Calculated properties

compound, symmetry, system, method, remark, lower bound on the Huang Rhys factor (hole capture at charge 0)
Na3 O6 Rb2 Re1, C2/m, Ba on the Rb site (Ba_Rb), r²SCAN with HSE06 band edges, further charges may be stable, 11.5